DFT results

We ran r2SCAN on HSE06 geometries on oxygen-site fluorine (F_{O}) in monoclinic ZrO2 (space group P21/c) (charge 0, spin 1/2, on the O site with 3 Zr at a mean 2.09 Å, about C1 symmetry, nucleus: Zr with 7 O at 2.06 to 2.29 Å, 5.73 Å from the atom with the most spin) (remark: not checked against measurements) and found that its ⁹¹Zr quadrupole coupling constant C_Q is -24.1 MHz. We ran HSE on Cu on Hf's site in HfZrO4 (space group Pc) (polar orthorhombic phase, Hf and Zr in alternate (001) planes, charge -1, spin 1, about C1 symmetry, nucleus: Zr with 7 O at 2.04 to 2.28 Å, 3.5 Å from the atom with the most spin) (remark: not checked against measurements) and found that its ⁹¹Zr quadrupole coupling constant C_Q is -20.7 MHz and its η_Q is 0.74.